Q: What does r2SCAN meta-GGA give for Sn2Ge2STe3 (R3m) (-1.5% biaxial strain in the (0001) plane)?
A: The lattice constant a is 4.169 Å, the lattice constant c is 45.38 Å, the density is 5.816 g/cm³, the mean distance to the nearest neighbour is 2.826 Å, the shortest distance from Sn to its first shell of neighbours is 2.716 Å and the longest distance from Sn to its first shell of neighbours is 3.481 Å.

Task: estimate the r2SCAN meta-GGA result for La3YO (Pm-3m).
Answer: lattice constant a 5.193 Å, density 6.185 g/cm³, mean distance to the nearest neighbour 2.812 Å, shortest distance from O to its first shell of neighbours 2.597 Å and longest distance from O to its first shell of neighbours 2.597 Å

Task: estimate the r2SCAN meta-GGA result for Ta2NbRu6Pt3 (C2/m, monoclinic) (at 6 GPa).
Answer: lattice constant a 9.411 Å, lattice constant b 5.507 Å, lattice constant c 6.702 Å, density 15.74 g/cm³, mean distance to the nearest neighbour 2.725 Å and shortest distance from Nb to its first shell of neighbours 2.726 Å

Q: What does r2SCAN meta-GGA give for Mo2BGe (P63/mmc, hexagonal)?
A: The lattice constant a is 3.218 Å, the lattice constant c is 12.07 Å, the density is 8.445 g/cm³ and the mean distance to the nearest neighbour is 2.301 Å.

Q: What does DFT (PBEsol) give for InAlS2 (I4/mcm, tetragonal)?
A: The lattice constant a is 7.789 Å, the lattice constant c is 5.828 Å, the density is 3.868 g/cm³ and the mean distance to the nearest neighbour is 2.425 Å.

As measured, SrAlSiN3 (orthorhombic, Cmc21) has a density of 4.145 g/cm³ (calculated from X-ray cell).
Task: estimate the r2SCAN meta-GGA result for SrAlSiN3 (P21, monoclinic).
Answer: lattice constant a 5.692 Å, lattice constant b 5.160 Å, lattice constant c 5.726 Å, density 4.185 g/cm³, mean distance to the nearest neighbour 1.904 Å and β of the conventional cell 119.4 °

Experimentally, unstrained Bi2Se2Te (skippenite, R-3m) has a density of 7.94 g/cm³ (calculated from X-ray cell). Experimentally, unstrained Bi2Se2Te (tetradymite type, R-3m) has a = 4.218, c = 29.24 Å.
Task: estimate the r2SCAN+D3(BJ) result for skippenite (Bi2Se2Te) (R-3m, rhombohedral) (-0.75% biaxial strain in the (0001) plane).
Answer: lattice constant a 4.201 Å, lattice constant c 30.06 Å, density 7.627 g/cm³, mean distance to the nearest neighbour 2.935 Å, shortest distance from Bi to its first shell of neighbours 2.862 Å and longest distance from Bi to its first shell of neighbours 3.227 Å

Q: What does r2SCAN meta-GGA give for Ag2ZnGa (Fmmm)?
A: The lattice constant a is 5.761 Å, the lattice constant b is 5.768 Å, the lattice constant c is 7.804 Å, the density is 8.986 g/cm³, the mean distance to the nearest neighbour is 2.821 Å and the mean distance from Ga to its 12 nearest neighbours is 2.842 Å.

Q: What does r2SCAN meta-GGA give for RbVCl6 (R-3, rhombohedral)?
A: The lattice constant a is 9.271 Å, the lattice constant c is 8.503 Å, the density is 2.748 g/cm³ and the mean distance to the nearest neighbour is 2.416 Å.

Task: estimate the HSE06 hybrid DFT result for KAuC2 (P4/mmm).
Answer: lattice constant a 4.323 Å, lattice constant c 5.205 Å, density 4.440 g/cm³ and mean distance to the nearest neighbour 1.893 Å

Task: estimate the r2SCAN meta-GGA result for ZrTaSi (I4/mmm).
Answer: lattice constant a 3.844 Å, lattice constant c 14.73 Å, density 9.159 g/cm³, mean distance to the nearest neighbour 2.751 Å, shortest distance from Si to its first shell of neighbours 2.736 Å and longest distance from Si to its first shell of neighbours 2.806 Å

Task: estimate the r2SCAN meta-GGA result for ScGaAl2N4 (Pm, monoclinic) (-0.5% biaxial strain in the (100) plane).
Answer: lattice constant a 5.101 Å, lattice constant b 3.207 Å, lattice constant c 5.636 Å, density 4.046 g/cm³, mean distance to the nearest neighbour 1.910 Å and shortest distance from N to its first shell of neighbours 1.845 Å

Q: What does HSE06 hybrid DFT give for ScCd3AlO6 (R3m, rhombohedral) (at 8 GPa)?
A: The lattice constant a is 3.299 Å, the lattice constant c is 44.28 Å, the density is 6.028 g/cm³, the mean distance to the nearest neighbour is 2.023 Å, the shortest distance from Al to its first shell of neighbours is 1.824 Å and the longest distance from Al to its first shell of neighbours is 1.905 Å.

Experimentally, unstrained ScAlO3 (perovskite, Pnma) has a density of 4.28 g/cm³.
Q: What does r2SCAN meta-GGA give for ScAlO3 (P21/m) (-1.5% biaxial strain in the (100) plane)?
A: The lattice constant a is 5.218 Å, the lattice constant b is 3.187 Å, the lattice constant c is 7.323 Å, the density is 3.415 g/cm³, the mean distance to the nearest neighbour is 1.841 Å and the shortest distance from O to its first shell of neighbours is 1.752 Å.

Task: estimate the DFT (PBEsol) result for TiSiC2 (R3m, rhombohedral).
Answer: lattice constant a 3.170 Å, lattice constant c 15.99 Å, density 3.580 g/cm³, mean distance to the nearest neighbour 1.928 Å, shortest distance from Si to its first shell of neighbours 1.901 Å and longest distance from Si to its first shell of neighbours 1.919 Å

Task: estimate the HSE06 hybrid DFT result for SrZnP (C2/m, monoclinic).
Answer: lattice constant a 10.29 Å, lattice constant b 4.250 Å, lattice constant c 6.651 Å, density 4.269 g/cm³, mean distance to the nearest neighbour 2.691 Å and β of the conventional cell 100.3 °